{"formula": "2×1-reconstructed Si(001), otherwise H-terminated", "case": "reaction SiH3Cl(g) → SiH3* + Cl* (dissociative adsorption) at the two atoms of one dimer (bare Si and bare Si), slab model with a 2.36 nm² lateral cell", "xc": "r²SCAN+rVV10", "TS distance between the two Si atoms that become bonded [Å]": 3.01, "d(Cl–Si) at the TS (bond formed) [Å]": 2.34, "R(Si-Cl) in the transition-state geometry, bond broken [Å]": 2.22, "lower limit of the transition-state imaginary frequency [1/cm]": 134}